At the HSE06 on r2SCAN geometries level, an O atom (bonded to 1 In and 2 Zn; 3.37 Å from the defect) at an O vacancy (charge +2; the missing O was bonded to 1 In and 2 Zn; nearest metals In at 2.3 Å, Zn at 2.5 Å, Zn at 2.8 Å, Ga at 3.2 Å and Ga at 3.4 Å) in low-density a-InGaZnO₄ (ρ = 4.75 g/cm³) (remark: such values missed their lab check; a learned potential made the glass) shows a ¹⁷O quadrupolar coupling constant C_Q of 6.14 MHz.